Calculated properties

Formula  Space group  System  Functional  Remark  Result
a single Ni adatom on W(110) under 1.5% of biaxial tension  -  -  RPBE  not checked against measurements  hopping diffusion barrier in the easiest direction 0.431 eV
amorphous InGaZnO4 (cooled at 3 K/ps)  -  Ga atom (bonded to 4 O; 3.53 Å from the defect) at an O vacancy holding one H (charge -1; as H on metal; the missing O was bonded to 2 In and 2 Zn; nearest metals In at 1.7 Å, Zn at 1.9 Å, In at 2.1 Å, Zn at 2.4 Å and Ga at 3.4 Å)  r2SCAN  not checked against measurements; a learned potential made the glass; it may ionize in a larger cell; metals trap two of the electrons, and in HSE06 such forms are almost never as stable as charge +1; without the cell's charged background, about 0.2 eV higher per unit of positive charge; with the core hole its sign may differ  initial-state Ga 1s binding-energy shift (relative to its element's mean in the defect-free film) 0.06 eV; initial-state Ga 1s binding-energy shift (relative to the same atom without the defect) 0.32 eV
monoclinic zirconium dioxide  P21/c, #14  Zn atom occupying a Zr lattice site, μ_tot(q = +2) = 2 μB, μ_tot(q = +1) = 1 μB  r2SCAN  the same atoms are lower as another defect; one charge is never the lowest (negative U)  mass-weighted displacement ΔQ between the charge states (+2/+1) 2.56 amu^½ Å; largest displacement of an atom between the charge states (+2/+1) 0.20 Å
V_O with added N near the a-HfO2/a-In2O3 interface  -  5.4 Å into the a-HfO2 from interface 1  HSE06  one site in one model; a nearby site is lower; a lower state of another sort isn't counted; a lower structure may be missing; the passivant doesn't stay bonded at the defect; includes a wider rearrangement of the stack; an unsure charge correction; not checked against measurements  binding energy (positive if bound) relative to a free N atom (Fermi level at the VBM of amorphous In2O3) 7.89 eV; binding energy (positive if bound) relative to a free N atom (Fermi level at mid-gap of amorphous In2O3) 4.83 eV
regular Ge-Ge bond with an added H atom near the nitrided GeO2/Ge(001) interface  -  d_int = 1.1 Å (in Ge, from interface #2)  HSE06  one site in one model; a metastable level; the passivant doesn't stay bonded at the defect; the defect moves or rebonds away from this site; this method missed its lab check  transition level above valence band of Ge (+1/0) 0.60 eV
the gas-phase addition WOF4 + H2S → W(OH)(SH)F4  -  -  transition-state theory with Eckart tunneling on PBE0-D3(BJ)//ωB97X-D3(BJ)  not checked against measurements; may be far slower at low pressure  log10 of the rate constant in cm³ molecule⁻¹ s⁻¹ (100 °C, high-pressure limit) -26.1; log10 of the rate constant in cm³ molecule⁻¹ s⁻¹ (200 °C, high-pressure limit) -23.5; log10 of the rate constant in cm³ molecule⁻¹ s⁻¹ (300 °C, high-pressure limit) -21.7; log10 of the rate constant in cm³ molecule⁻¹ s⁻¹ (400 °C, high-pressure limit) -20.4
Nb2O5 in the amorphous state  -  one Kr atom  PBE0-D3(BJ) on r2SCAN+rVV10 geometries  not checked against measurements; a learned potential made the glass; in some cells one of the path's saddles is unconfirmed, so the barrier may be too low, or the gas only turns or shifts at the saddle  barrier to permeation (highest point of the easiest path through the glass, relative to the free gas, median over 5 cells) 3.08 eV; barrier to diffusion (highest point of the easiest path through the glass, relative to the lowest site, median over 5 cells) 2.56 eV
iridium  Fm-3m, #225  brittle cleavage along a (111) sheet of Ru solutes occupying Ir lattice sites, Ru areal density 3.91 nm⁻², i.e. 1 per 4 in-plane primitive cells, uncharged cell, interlayer spacing 2.22 Å at the cut  r2SCAN  may be of another magnetic state  traction (at a rigid opening of 0.25 Å) 38.0 GPa; traction (at a rigid opening of 0.45 Å) 43.6 GPa; traction (at a rigid opening of 0.65 Å) 39.9 GPa; traction (at a rigid opening of 0.9 Å) 31.3 GPa; traction (at a rigid opening of 1.4 Å) 15.8 GPa; traction (at a rigid opening of 2.2 Å) 4.44 GPa
pristine Ge(100) in the p(2×2) asymmetric-dimer structure  -  band of the rock of CH3 bonded to C (mixed with the rock of CH3 bonded to N; C-C stretch of CH3 bonded to C; the highest in wavenumber of 3 such; 5 modes per cell) at the reacting site after the step Hf(NEtMe)4 → Hf(NEtMe)3* + NEtMe*, lateral cell size 1.3 nm²  r2SCAN+rVV10  the product may have lower forms  harmonic wavenumber (intensity-weighted mean) 1063 cm-1; harmonic wavenumber with D in place of H 852 cm-1
Ga-Zn-O in the amorphous phase (Ga:Zn at. ratio 2:1)  -  Ga atom (bonded to 4 O; 3.96 Å from the defect) at an O vacancy with one H 3.4 Å away (charge +1; as H on metal; the missing O was bonded to 2 Ga and 1 Zn; the metals nearest to the vacant site are Ga at 1.7 Å, Ga at 2.0 Å, Zn at 2.1 Å, Ga at 3.3 Å and Zn at 3.4 Å)  HSE06 on r2SCAN geometries  such values missed their lab check; a learned potential made the glass  quadrupole coupling C_Q of ⁷¹Ga 17.9 MHz
magnesium aluminate spinel  -  Si atom occupying a Mg lattice site, chemical potentials referenced to the elemental phases  rev-vdW-DF2 with HSE06 band edges  not checked against measurements  formation energy with Fermi level in mid gap 0.92 eV; most stable charge with Fermi level in mid gap 2 e
hexagonal La2O3  P-3m1  Si on La's site next to Sr on La's site, in its lowest form at each charge  DD-r2SCAN  not checked against measurements  relaxation volume (charge -2, Fermi level at the valence band top) 7.1 Å³; relaxation volume (charge -2, Fermi level at the conduction band bottom) 6.1 Å³; slope of the formation energy with tensile biaxial strain in the (001) plane (charge -2, Fermi level at the valence band top) -92 meV/%; slope of the formation energy with tensile strain under uniaxial stress along [100] (charge -2, Fermi level at the valence band top, minimum over orientations) -23 meV/%; slope of the formation energy with tensile strain under uniaxial stress along [100] (charge -2, Fermi level at the valence band top, maximum over orientations) -11 meV/%